DFT results

Compound & Space group & Case & Method & Remark & Result \\
\hline
ScCuIn & P6₃/mmc, no. 194 & V_In× defect, periodic cell with 36 atoms & r2SCAN & - & average DOS within approximately ±0.4 eV of the Fermi level 0.598 states/eV per atom \\
In5AlAs3Sb3 & Amm2 & - & PBEsol & - & a 17.38 angstrom; cell length b 5.723 angstrom; lattice parameter c 5.897 angstrom \\
Sc6Sb3AsSe2 & C2/m & (010) surface, 11.8 Å film & PBEsol & - & work function 3.79 eV \\
CaCu₂SiS₄ & I4̄2m, no. 121 & V_Ca× defect, pure-element reservoirs, 32-atom supercell & PBEsol & doubtful & energy of formation 4.69 eV \\
Ga₇As₆Sb & Cm, no. 8 & V_As× defect (site 6 of 6), pure-element reservoirs, 42-atom supercell & PBEsol & - & energy of formation 3.10 eV \\
Ti₄MnSe₈ & F4̄3m, no. 216 & - & PET-OMat-S (machine-learned potential) & without LO-TO splitting & highest optical phonon frequency at Γ 279 1/cm \\
Al₂CS(110) & I4̄2d, no. 122 & 8.9-Å-thick slab & r2SCAN & - & IP 5.16 eV \\
NiHgF₆ & R3̄, no. 148 & - & PBEsol+DMFT & - & largest paramagnetic-state d-shell local moment at long times 0.039 μ_B; max. instantaneous d moment 1.107 μ_B \\